Computed values

DFT (r2SCAN) gives an O atom (bonded to 2 Ga and 1 Zn; 2.56 Å from the defect) at interstitial H (charge +1; as a hydroxyl; nearest metals Ga at 2.3 Å, Ga at 2.6 Å, In at 2.8 Å, Zn at 2.9 Å and In at 3.0 Å) in amorphous phase of InGaZnO4 (3 K/ps quench) (remark: not checked against measurements; a learned potential made the glass; includes a lasting rearrangement of the glass; without the cell's charged background, about 0.2 eV higher per unit of positive charge; with the core hole its sign may differ) an initial-state O 1s core-level binding energy shift relative to the O average in the defect-free film of -0.07 eV and an initial-state ΔBE(O 1s) vs. the same atom without the defect of -0.25 eV. HSE06 on r2SCAN geometries predicts that an O atom (bonded to 3 In; 2.12 Å from the defect) at interstitial H (charge +1; as a hydroxyl; nearest metals Zn at 2.4 Å, In at 2.6 Å, In at 2.8 Å, In at 2.8 Å and In at 3.4 Å) in amorphous In-Zn oxide (In:Zn = 2:1) (remark: such values missed their lab check; a learned potential made the glass; includes a lasting rearrangement of the glass) has a ¹⁷O C_Q of 3.01 MHz.